## HfZr3C4 (space group C2/m), -1.5% biaxial strain in the (010) plane
GGA-PBE results
maximum first-shell Zr–neighbour separation r$_{max}$: 2.349 Å
out-of-plane strain normal to (010): 0.817 %

## La4N2O3 (space group P-6m2)
GGA-PBE results
a-axis lattice constant: 7.323 Å
unit-cell edge length c: 3.565 Å
ρ: 6.335 g/cc
⟨d$_{NN}$⟩: 2.451 Å
shortest center-to-vertex distance in the N coordination polyhedron: 2.707 Å
maximum first-shell N–neighbour separation r$_{max}$: 2.825 Å

## defect chalcopyrite ZnGa2Se4 (space group I-4), +2% biaxial strain in the (001) plane, other dimensions held
GGA-PBEsol results
static dielectric constant: 11

## NbMoSe4 (space group P-6m2)
optB88-vdW results
formation enthalpy: -0.8 eV/atom